| Formula | Symmetry | Case | Functional | Remark | Defect formation enthalpy ΔHf [eV] |
|---|---|---|---|---|---|
| potassium tetrachloropalladate(II) | P4/mmm, no. 123 | neutral missing potassium atom (v_K), biaxially strained by +0.75% in the (001) plane, supercell of 28 atoms, pure-element chemical potentials | vdW-DF-cx | - | 5.2 |
| HgTe4Zn3 | P3m1, no. 156 | neutral mercury-on-zinc antisite defect (Hg_Zn) (site 1 of 3), 32-atom host supercell, chemical potentials taken from the elemental phases | DFT-PBE | - | 0.6 |
| CoNiSi4 | R-3m, no. 166 | neutral interstitial nickel (Ni_i), 24-atom host supercell, chemical potentials taken from the elemental phases | PET-OMat-S (machine-learned potential) | - | 0.3 |
| Rb4S4V | P-43m, no. 215 | neutral interstitial sulfur (S_i), 36-atom host supercell, chemical potentials taken from the elemental phases | DFT-PBE | - | 0.4 |
| CGe2Sn3 | P3m1, no. 156 | neutral missing tin atom (v_Sn) (next to 1 C), 24-atom host supercell, chemical potentials taken from the elemental phases | DFT-PBEsol | - | 1.8 |
| calcium fluoride | I4/mmm, no. 139 | neutral missing calcium atom (v_Ca), in-plane strain: +1% biaxial, plane: (001), cell size: 24 atoms, μ_Ca at the Ca-rich limit | WC | doubtful: it includes the strain energy of another functional's geometry | 13.7 |
| hcp silver | - | neutral interstitial silver (Ag_i), 36-atom host supercell, chemical potentials taken from the elemental phases | DFT-PBEsol | - | 3.7 |
| As2In6P3Sb | P1, no. 1 | neutral interstitial arsenic (As_i), 24-atom host supercell, chemical potentials taken from the elemental phases | revTPSS | doubtful: it includes the strain energy of another functional's geometry | 2.4 |
| C6Si5Zr | R3, no. 146 | neutral missing carbon atom (v_C) (site 4 of 4), 24-atom host supercell, chemical potentials taken from the elemental phases | DFT-PBE | - | 3.7 |
| AlGaIn2P4 | Cm, no. 8 | neutral phosphorus-on-gallium antisite defect (P_Ga) (site 1 of 2), 32-atom host supercell, chemical potentials taken from the elemental phases | r2SCAN+rVV10 | doubtful: it includes the strain energy of another functional's geometry | 2.9 |
| As3RbZn4 | P4/mmm, no. 123 | neutral missing arsenic atom (v_As) (8-fold site), 32-atom host supercell, chemical potentials taken from the elemental phases | DFT-PBEsol | - | 1.4 |
| zinc sulfide | Cm, no. 8 | neutral missing sulfur atom (v_S) (site 4 of 7), 42-site supercell, μ_Zn at the Zn-rich limit | PET-OMat-S+D3(BJ) (machine-learned potential) | - | 2.1 |
| Sn2SiGe3 | P3m1 | neutral O interstitial, 24-atom cell, from the pure elements | DFT-PBEsol | - | -2.1 |
| B2PAs | P-4m2 | neutral B vacancy, 32-atom cell, from the pure elements | DFT (LDA) | doubtful: it includes the strain energy of another functional's geometry | 3.3 |
| CdMgTe2 | P3m1, no. 156 | neutral missing magnesium atom (v_Mg), 36-atom host supercell, chemical potentials taken from the elemental phases | BLYP | doubtful: it includes the strain energy of another functional's geometry | 3.0 |
| GaN2Sc | Pmmn, no. 59 | neutral missing gallium atom (v_Ga), 32-atom host supercell, chemical potentials taken from the elemental phases | MACE-MPA-0 (machine-learned potential) | - | 3.1 |